## YNb2Fe2 (I4/mmm), neutral Fe vacancy, 25-atom cell, from the pure elements
DFT-r2SCAN results
remark: doubtful
formation enthalpy: 1.07 eV

## VMoS<sub>3</sub>Se (Pmm2), neutral vanadium vacancy defect (next to 2 S and 4 Se), 24-atom cell, from the pure elements
DFT (LDA) results
remark: doubtful: it includes the strain energy of another functional's geometry
formation enthalpy: 5.19 eV

## Ta5VC3 (P3m1), neutral V vacancy, 36-atom cell, from the pure elements
r2SCAN+SOC results
remark: doubtful: it includes the strain energy of another functional's geometry
formation enthalpy: 4.71 eV

## W<sub>5</sub>Ta<sub>6</sub>Ti (Immm), neutral Ti on the Ta site (next to 1 Ti and 7 W), 24-atom cell, from the pure elements
DFT-r2SCAN results
formation enthalpy: 0.33 eV

## GaZn<sub>3</sub>Ag<sub>4</sub>Ba<sub>2</sub> (P-4m2), neutral Ag vacancy defect (site 1 of 3), 30-atom cell, from the pure elements
r2SCAN+SOC results
formation enthalpy: 0.58 eV

## Ga<sub>3</sub>Lu<sub>5</sub>O (Fmmm), neutral Ga vacancy defect (14-fold site), 36-atom cell, from the pure elements
SevenNet-0 (machine-learned potential) results
formation enthalpy: 2.14 eV

## Ga<sub>4</sub>PAs<sub>3</sub> (Cm), neutral As on the P site (site 1 of 2), 32-atom cell, from the pure elements
PET-OMat-S (machine-learned potential) results
formation enthalpy: 0.15 eV

## Pt<sub>8</sub>LaBaB<sub>2</sub> (P6/mmm), neutral B on the Pt site (6-fold site), 36-atom cell, from the pure elements
DFT-r2SCAN results
formation enthalpy: 1.79 eV

## Al7P2As5 (Imm2), neutral As vacancy (site 3 of 3), 28-atom cell, from the pure elements
DFT-PBEsol results
formation enthalpy: 3.79 eV

## CdHg3ZnS5 (Cm), neutral S vacancy (site 2 of 5), 30-atom cell, from the pure elements
DFT-PBEsol results
formation enthalpy: 1.57 eV

## Ca<sub>4</sub>PAsBr<sub>2</sub> (P2/m), neutral interstitial He, 32-atom cell, from the pure elements
DFT-r2SCAN results
formation enthalpy: 0.64 eV

## MoSiC<sub>2</sub> (R3m), neutral Si self-interstitial, 28-atom cell, from the pure elements
DFT (LDA) results
remark: doubtful: it includes the strain energy of another functional's geometry
formation enthalpy: 0.30 eV